- Ni₅SiTe₂ [I4/mmm]: r2SCAN+rVV10 K_0 53 GPa
- CaCuAl₄As₂ [R-3m]: r²SCAN density 3.89 g/cm3, signed distance to the hull of all other phases (positive above) 127 meV/atom, cohesive energy per atom 3.75 eV per atom, density of states at the Fermi level 0.29 per eV per atom
- LaSc3Te6 [C2/m], temperature: 900, bands: hse06, carriers: electrons, doping: 19: perturbation theory (r2SCAN) electronic relative permittivity ε_el provided to AMSET 9.1
- half-Heusler ErNiSb [F-43m]: r²SCAN (remark: 4f moments left out) magnetic moment per atom 0.00 μ_B/atom
- InS [R3m]: r²SCAN density 4.92 g/cm3, cohesive energy per atom 3.28 eV per atom [measured: InS (Pnnm): density = 5.18 g/cm³]
- SrTi₂SnO₆ [Fm-3m]: r²SCAN heat of formation -2.92 eV per atom
- PdSe2 [C2/c]: r²SCAN r2SCAN Boltzmann-transport lattice thermal conductivity κ_l along the best-conducting direction at 300 K 11.46 W/(m K)
- Pb₃CrO₆ [P2₁]: HSE calculated band gap 2.66 eV
- TaAu2 [I4/mmm], (110) surface: r2SCAN+rVV10 vacuum work function 4.96 eV
- Ti₄Ta₄C₅N₃ [R-3m]: r²SCAN K_0 308 GPa
- LuAu₃O₆ [C2/m]: r²SCAN K_0 108 GPa
- KGaAl₂SnP₄ [P6₃mc]: r2SCAN+rVV10 magnetic moment per atom 0.00 μ_B/atom
- (111) Li₂NiSi surface [F-43m], ISPIN = 1: r²SCAN E_surf 0.79 J m-2
- Rb₂ZrAs₂ [Ibam]: HSE calculated min. direct gap 1.20 eV
- Ga6GeAs4Se5 [C2]: r2SCAN+rVV10 calculated min. direct gap 1.00 eV
- Ni₈Pd [I4/mmm]: r²SCAN magnetic moment per atom 0.71 μ_B/atom
- CsAuGe2Cl6 [Pa-3], (110) surface: r²SCAN E_surf 0.09 J m-2
- BiZr₃Te₂ [P-62m]: r²SCAN density 8.19 g/cm3, signed distance to the hull of all other phases (positive above) 51 meV/atom, cohesive energy per atom 4.78 eV per atom, density of states at the Fermi level 0.67 per eV per atom
- Sr2Y4Bi3O4Te [P4/mmm]: r2SCAN, from the optical spectrum intraband plasma frequency 4.51 eV
- SrIrO₃ [Cmcm]: HSE heat of formation -1.67 eV per atom
- AgCuIn2Te4 [I-42m]: r²SCAN high-frequency dielectric constant ε_∞ (r2SCAN) 11.69
- YBiO₂Se [Cmcm]: r²SCAN density 7.55 g/cm3, signed distance to the hull of all other phases (positive above) 103 meV/atom, cohesive energy per atom 5.12 eV per atom
- Ba₂BiMgO₆ [Fm-3m]: r2SCAN+rVV10 heat of formation -2.26 eV per atom
- (101) Pt₃Al₄Si₄ surface [Ibam]: r²SCAN vacuum work function 4.77 eV